DFT results

free-standing h-BN monolayer with an Pd adatom | r²SCAN+rVV10 | most stable charge with Fermi level in mid gap: 0.00 e